Simulation summary

monoclinic HfO2 (P21/c), Sn on Hf's site next to Sn on Hf's site, charge -1, spin 1/2, about C1 symmetry, nucleus: Sn with 6 O at 2.03 to 2.21 Å, part of the defect, 4.0 Å from the atom with the most spin by DD-PBE0 on HSE06 geometries (remark: this charge is never the stable one) → N↑ − N↓ in the atom's Voronoi cell 0.012 electrons